| crystal | symmetry | case | theory | remark | result |
|---|---|---|---|---|---|
| Ir(111) surface with a 1/4 ML (2×2) oxygen overlayer in fcc hollow sites | - | surface Ir atom (bonded to O and 9 Ir; 1.2 Å below the surface's top heavy atom; one of 12 alike) | r2SCAN+rVV10 | - | iridium–oxygen bond length 2.02 Å; lower end of the Ir–Ir bond-length range 2.58 Å; max. Ir-Ir bond distance 2.84 Å |
| polar orthorhombic (Pca21) HfO2 with La on 6.25% of the cation sites, Sc on 6.25% of the cation sites and compensating vacancies on 3.12% of the O sites | - | stress-free, one quasi-random Hf28La2Sc2O62 cell, single domain, axis 1 the long one and 3 along the polarization as counted from fluorite | HSE06 | not checked against measurements | C44 86 GPa; C55 68 GPa; C66 105 GPa |
| antipolar Pbca ZrO2 (010) slab in vacuum (6 cation layers) | - | indices based on a 10.1 × 5.3 × 5.1 Å unit cell, bare surfaces | r2SCAN+rVV10 | not checked against measurements | in-plane surface stress τ in the direction of the 5.08 Å cell vector (positive in tension) -2.26 N/m; surface stress σ_s perpendicular to the 5.08 Å cell vector (negative if compressive) -4.36 N/m; magnitude of the surface stress f_xy (x along the 5.08 Å cell edge) 0.00 N/m |
| Nb7As4 | C2/m | r2SCAN structure, axes b < c < a | HSE06 + Boltzmann transport with a constant mean free path | the same calculation in r2SCAN missed its lab check | 1/(e·abs(mean R_H)) at 295 K 9.79 ×10²² cm⁻³; Hall mobility per nm of mean free path at 295 K 0.281 cm² V⁻¹ s⁻¹ |
| Si0.5Ge0.5(100) (2×1) reconstruction with one F on each atom of the dimers | - | etch step (*Ge)2GeF2 + HF(g) → (*Ge)GeF3 + *GeH (HF breaking the Ge-Ge back bond; once the site has reacted with 1 F2), 1.22 nm^2 surface supercell | ωB97M-V//r2SCAN+rVV10 with a CCSD(T) cluster correction | not checked against measurements; one random arrangement of the alloy | binding energy of the reactant on the surface before reaction (negative if bound) -0.50 eV; reaction energy relative to the separated reactants 0.01 eV |
| a-InGaZnO (In:Ga:Zn = 1:1:4) | - | Zn atom (neighbours O at 1.95, 1.96, 1.97 and 2.01 Å; H at 1.77 Å; nearest metal Zn at 2.92 Å; 1.77 Å from the defect) at interstitial H (charge 0; as H on metal; nearest metals Zn at 1.8 Å, Zn at 2.0 Å, In at 2.4 Å, Zn at 2.6 Å and In at 3.0 Å) | r2SCAN | a learned potential made the glass; the structure isn't a minimum in HSE06; this form is never the stable one in HSE06 | s-orbital spin population in the atom's PAW sphere -0.012 electrons; p-orbital spin population in the atom's PAW sphere -0.010 electrons; atomic d spin population ρ_d within the PAW radius 0.086 electrons |
| Ru | P63/mmc, hexagonal | open [1-100] step on the (0001) surface, average of the two alternating single-layer steps on the unreconstructed stepped (11-26) surface with 4.0 Å wide terraces | RPBE on rescaled PBEsol geometries | such dipoles came out smaller than the few measured ones | step-edge dipole p_step per unit cell along the step (positive if the work function drops) 0.341 D |
| SiI4 adsorbed on Ni/Si-terminated NiSi(111) | - | - | rev-vdW-DF2 | some starts fell apart, so it may be short-lived | ΔZPVE on adsorption 0.01 eV; Bader charge on the adsorbate (net) 0.01 e; adsorbate-induced work function change, one adsorbate per 1.16 nm² -0.45 eV; largest harmonic frequency of the adsorbed species 391 cm-1 |
| model SiOCH: methylated a-SiO2, 2.8 Si-CH3 nm⁻², 1.4 OH nm⁻² | - | (2,4-dimethylpentadienyl)(ethylcyclopentadienyl)ruthenium adsorbed on a full inhibitor layer of (dimethylamino)trimethylsilane (bound by SiMe3(NMe2) + H* → SiC3H9* + C2H7N; 0.7 per nm²), 1.45 nm² supercell, gas pressure 10 Pa | transition-state theory on ωB97M-V//r2SCAN+rVV10 | not checked against measurements; one patch of a glass that a learned potential made; the slab may have a lower form; with estimated vibrations | common logarithm of the fraction of sites occupied by the intact molecule at equilibrium at 250 °C, disregarding reactions -8.2 |
| amorphous InGaZnO4 (cooled at 270 K/ps) | - | Zn atom (bonded to 4 O; 2.60 Å from the defect) at interstitial H (charge -1; as a hydroxyl; nearest metals Zn at 2.6 Å, In at 2.7 Å, In at 2.7 Å, In at 2.7 Å and In at 2.9 Å) | LAK on r2SCAN geometries | such values missed their lab check; a learned potential made the glass; it may ionize in a larger cell; metals trap two of the electrons, and in HSE06 such forms are almost never as stable as charge +1 | ⁶⁷Zn C_Q 29.6 MHz |
| asymmetric 65° grain boundary (5 -2 11)/(-6 -1 9) in D022 Al3Ti | - | - | LAK + Landauer transport | the same calculation in r2SCAN missed its lab check on pure metals' clean boundaries; without spin, though a magnetic state lies lower | AR 1.92 fΩ m²; mean electron reflection probability for incidence from the (5 -2 11) grain 49.9 %; mean electron reflection probability for incidence from the (-6 -1 9) grain 51.0 %; ballistic Landauer conductance per unit area 0.2631 ×10¹⁵ S/m² |
| polar orthorhombic (Pca21) HfO2 with uncompensated vacancies on 4.69% of the O sites | - | stress-free, Hf32O61 cell | r2SCAN+rVV10 | not checked against measurements | a-axis lattice constant 5.231 Å; unit-cell parameter b 5.013 Å; cell parameter c 5.014 Å |
| a-InGaO (In:Ga = 3:1) | - | O atom (bonded to 2 In and 1 Ga; 3.24 Å from the defect) at an O vacancy (charge +2; the missing O was bonded to 3 In; nearest metals In at 2.3 Å, In at 2.5 Å, In at 2.6 Å, In at 2.6 Å and Ga at 3.5 Å) | r2SCAN | not checked against measurements; a learned potential made the glass; without the cell's charged background, about 0.2 eV higher per unit of positive charge; with the core hole its sign may differ | initial-state O 1s core-level shift (CLS) from the mean O binding energy in the defect-free film -0.06 eV; O 1s BE shift (initial state only, same atom, defective minus pristine) 0.29 eV |
| rutile TiO2 with 1 Hf for Ti in 8 formula units | - | (110) film clamped to the lattice of MoO2, space group Cm, the ideal rutile cell's axes a ≤ b, single domain at 0 K and fixed strain | r2SCAN+rVV10 with PBEsol's Born charges and ε∞ | this method missed its lab check; for one orientation of the dopants; the cell is polar, so this may be a frozen ferroelectric's response; undoped rutile TiO2 comes out much too soft | isotropic average of the static dielectric tensor 58.8; total (electronic + ionic) out-of-plane dielectric constant 72.8; static κ along the a axis 52.2; b-axis static dielectric constant 52.2; ε_c(0) 72.1 |
| single W adatom on Cu(100) with In in a quarter of its top layer | - | - | RPBE | the same calculation in r2SCAN+rVV10 missed its lab check on metal adatoms; the adatom is metastable, as it's lower once it enters or rearranges the surface; functionals disagree on its spin; the added element's arrangement is assumed | adsorption energy relative to the free atom (negative = bound) -2.771 eV |
| the second intermediate in the aqueous cleavage of the Si-Si bond of Si(SiH3)2(OH)-SiH3 (a cluster model of silicon) by two HF | - | 3 further explicit waters, etchant at 1 mol/L, its parts already together, associative path; at this point: with the bond broken and a new group on the center | ωB97M-V/SMD//B3LYP-D4 | - | IAO-derived charge of the silicon center 1.09 e; partial charge on the leaving silicon from intrinsic atomic orbital analysis -0.20 e; new-bond Si–F Wiberg index 0.59 |